DFT results

crystal	case	theory	remark	binding energy (positive if bound) relative to interstitial H 9.1 Å into the In0.5Ga0.5As (Fermi level at the VBM of In0.5Ga0.5As) [eV]	binding energy (positive if bound) relative to interstitial H 9.1 Å into the In0.5Ga0.5As (Fermi level at mid-gap of In0.5Ga0.5As) [eV]
an As dangling bond (backed by one Al, one Ga and one In) with added H near the interface of Al2O3 on As-terminated In0.5Ga0.5As(001)	0.8 Å into the In0.5Ga0.5As from interface 2, the lower As-terminated (001) face of In0.5Ga0.5As against Al2O3	DFT (r2SCAN)	one site in one model; the defect moves or rebonds away from this site; a lower structure may be missing; not checked against measurements	0.87	1.07